Computed values

At the DFT (r2SCAN) level, the (11-20) surface of BaRhZn2 in R3m (4.4 Å film) (remark: doubtful) shows a work function of 2.72 eV. According to DFT-PBEsol, the (100) surface of Ti8Zn in I4/mmm (8.6 Å film) has an electronic density of states near the Fermi level (within about 0.2 eV) of 1.433 states/eV per atom.